## YNi2Zn3 (No. 191), Lu_Y center, 1 in 6
r²SCAN+SOC results
near-Fermi-level density of states (DOS, window half-width ≈ 0.4 eV): 0.564 states/eV per atom

## Ni3AgAl4 (No. 123)
DFT-LDA results
near-Fermi-level density of states (DOS, window half-width ≈ 0.4 eV): 0.348 states/eV per atom

## LaYIn6 (No. 123), Sr_La center, 1 in 4
GGA-PBEsol results
near-Fermi-level density of states (DOS, window half-width ≈ 0.4 eV): 0.461 states/eV per atom

## W3SnS4Se4 (No. 6), Cl_S center (site 1 of 4), 1 in 8
HSE06+D3(BJ) results
near-Fermi-level density of states (DOS, window half-width ≈ 0.4 eV): 0.150 states/eV per atom

## Ti2AlC MAX phase (No. 194), Si_Ti center, 1 in 16
r2SCAN meta-GGA results
near-Fermi-level density of states (DOS, window half-width ≈ 0.4 eV): 0.372 states/eV per atom

## Ir8Rh4Co4Al15Ga (No. 160)
r2SCAN meta-GGA results
near-Fermi-level density of states (DOS, window half-width ≈ 0.4 eV): 0.358 states/eV per atom

## B2 TiRu, Cu_Ti center, 25% Cu
DFT-LDA results
near-Fermi-level density of states (DOS, window half-width ≈ 0.4 eV): 0.679 states/eV per atom

## CaPt4Ge2 (No. 136), Pt_Ge^0 center, 28-atom cell
HSE06 hybrid DFT results
near-Fermi-level density of states (DOS, window half-width ≈ 0.4 eV): 0.326 states/eV per atom

## hexagonal gallium monotelluride, Au-for-Te substitution, 1 of 16 replaced
rVV10 results
near-Fermi-level density of states (DOS, window half-width ≈ 0.4 eV): 0.105 states/eV per atom

## CoNi3 (No. 187), V_Ni^0 center (next to 12 Ni), 36-atom cell
r²SCAN+rVV10 results
near-Fermi-level density of states (DOS, window half-width ≈ 0.4 eV): 1.141 states/eV per atom
spin polarisation near the Fermi level: -73.07 %
total magnetization of the cell: 34.79 μB
highest spin magnetic moment among all atomic sites: 1.970 μB

## CoNi4Cu3 (P3m1)
TASK results
near-Fermi-level density of states (DOS, window half-width ≈ 0.4 eV): 0.935 states/eV per atom
spin polarisation near the Fermi level: -71.27 %
highest spin magnetic moment among all atomic sites: 1.925 μB

## CaCu2Ge (P63/mmc), neutral B interstitial, 32-atom cell
r2SCAN meta-GGA results
near-Fermi-level density of states (DOS, window half-width ≈ 0.4 eV): 0.319 states/eV per atom

## gray tin (Sn), Al_Sn center, 6.25% Al
DFT-LDA results
near-Fermi-level density of states (DOS, window half-width ≈ 0.4 eV): 0.205 states/eV per atom

## Ni3Al8 (No. 12), V_Ni^0 center (next to 11 Al and 1 Ni), 33-atom cell
DFT-LDA results
near-Fermi-level density of states (DOS, window half-width ≈ 0.4 eV): 0.470 states/eV per atom

## Ba2Mg3Zn (R-3m), Cu substituting for Mg, 1 in 12
HSE06 hybrid DFT results
near-Fermi-level density of states (DOS, window half-width ≈ 0.4 eV): 0.765 states/eV per atom

## orthorhombic WP2
PBEsol+SOC results
near-Fermi-level density of states (DOS, window half-width ≈ 0.4 eV): 0.194 states/eV per atom